{"formula": "Li2HfCl6 (lithium hafnium chloride)", "case": "substitutional bromine impurity at the chlorine site (BrCl) in a sheet, 1-in-24 replacement", "xc": "HSE12s", "calculated widest gap near the Fermi level [eV]": 5.466, "calculated gap between filled and empty levels [eV]": 5.466}
{"formula": "zinc blende beryllium sulfide", "case": "substitutional bismuth impurity at the sulfur site (BiS), 1-in-27 replacement", "xc": "HISS", "calculated widest gap near the Fermi level [eV]": 2.219, "calculated gap between filled and empty levels [eV]": 0.000, "net spin moment of the cell [μB]": 1, "largest spin moment on one atom [μB]": 0.200, "experiment": "undoped BeS (F-43m): band gap 5.5 eV"}
{"formula": "perovskite GaYO3", "sg": "Pnma", "xc": "DD-PBE0", "calculated widest gap near the Fermi level [eV]": 6.432, "calculated gap between filled and empty levels [eV]": 6.432}
{"formula": "ZrHf4Se8Te2", "case": "two-dimensional (2D) nanosheet", "xc": "HSE06", "calculated widest gap near the Fermi level [eV]": 0.444, "calculated gap between filled and empty levels [eV]": 0.444}